TaV₄S₈ [C2/m]
functional: PBEsol
remark: doubtful: it relaxed to a cell whose proportions differ from the given one's by over 8%
mean density of states in a window of roughly ±0.4 eV centred on EF: 0.712 states/eV per atom
spin polarisation of the electronic states near the Fermi level: 2.98 %
maximum spin magnetic moment on a single atom: 0.145 Bohr magnetons
V₅S₈–Ta₅S₈ mixing energy (C2/m endmembers as reference): 25.40 meV per atom

Rh₃Zn [R3̄m], indium on the zinc site (site 2 of 2), 1 in 9
functional: r2SCAN+SOC
mean density of states in a window of roughly ±0.4 eV centred on EF: 1.072 states/eV per atom

Y₅InGa₂ [Fmmm], mercury on the indium site, 1 in 4
functional: HSE06
mean density of states in a window of roughly ±0.4 eV centred on EF: 0.636 states/eV per atom

CaMg₂Au₂ [P2/m], palladium on the gold site, 1 in 12
functional: r2SCAN+rVV10
mean density of states in a window of roughly ±0.4 eV centred on EF: 0.422 states/eV per atom